Calculated properties

Compound  Case  Functional  O-H bond length in the transition state (breaking bond) [Å]  abs(ν$_{imag}$) at the TS, rigid slab [cm-1]  q$_{Bader}$(ads) at the TS [e]  ΔE$_{ZPE}$‡ for the forward reaction [eV]
dissociation of adsorbed H$_2$O into adsorbed OH and H on O-precovered Ru(0001) (7.9 O atoms per nm²)  1.02 nm² cell  rev-vdW-DF2  1.54  888  -0.31  -0.22
Mo(OH)Cl$_4$* dissociation to MoOCl$_4$* + H* at the (321) surface of molybdenum  -  rev-vdW-DF2  1.26  1523  -2.00  -0.21